First-principles data

FeCl2 in C2/m, on the lattice of MnCl2 | r2SCAN | largest on-site spin moment: 3.611 μB [experimental value: unstrained FeCl2 (hexagonal, R-3m): ordered moment = 4.4 μB (for Fe, neutron diffraction)]
RuTa3O8 in Cm, at a pressure of 6 GPa | r2SCAN | DOS within ~0.4 eV of EF: 0.121 states/eV per atom
CaCdO2 in P4/mmm, (001) biaxial strain, ε = +2.4% | LDA | volume per atom: 13 Å^3/atom
InBP2 in P-4m2, (001) biaxial strain, ε = +1% | HSE06 | calculated direct band gap: 1.211 eV